Computed values

PBEsol+SOC gives TaMoPt2 [No. 25] a density of states within about 0.2 eV of the Fermi level of 0.500 states/eV per atom and a mean Fermi velocity of 4.732 10⁵ m/s.

DFT-r2SCAN predicts that CPb9 [I-4] has a density of states within about 0.2 eV of the Fermi level of 0.548 states/eV per atom.

DFT-r2SCAN gives CdCrTe2 [No. 160] a density of states within about 0.2 eV of the Fermi level of 0.470 states/eV per atom, a mean Fermi velocity of 3.827 10⁵ m/s, a spin polarisation near the Fermi level of 100 % and a largest spin moment on one atom of 3.798 μB.

DFT-PBEsol gives KLaZrNbO6 [No. 216] a density of states within about 0.2 eV of the Fermi level of 0.244 states/eV per atom.